Computed values

With r2SCAN+rVV10, we obtain for the reaction Mg-O + NH3 → Mg-NH2 + H-O of one molecule with one Mg-O bond in CaMgSi2O6 (amorphous) (at one 1.96 Å bond picked as typical, with the attacked Mg bonded to 4 O, and the leaving O to 1 Si, 1 Mg and 1 Ca at angles of 104° and 127° to the bond) (remark: not checked against measurements; a learned potential made the glass; other bonds change too; the search is unsure in glasses with a metal) an initial-state energy (molecule next to the bond) referenced to the free gas and the bare glass of -0.01 eV. Calculations on the reaction Si-O + NH3 → Si-NH2 + H-O of one molecule with one Si-O bond in a-SiOₓ (x = 1.5, Si44O66 model) (at one 1.63 Å bond picked for a low transition state, with the attacked Si bonded to 3 O and 1 Si, and the leaving O to 2 Si at an angle of 157° to the bond) with r2SCAN+rVV10 (remark: not checked against measurements; the glass is a bond-switching model) yield an initial-state energy (molecule next to the bond) referenced to the free gas and the bare glass of -0.40 eV.